With r2SCAN+rVV10, we obtain for a neutral Cs vacancy (VCs) (site 2 of 2) in Cs4CdNi3F12 (R-3m, #166) (40-atom host supercell) a calculated largest Eg near the Fermi energy of 2.531 eV and a calculated electronic gap between occupied and empty levels of 0.025 eV.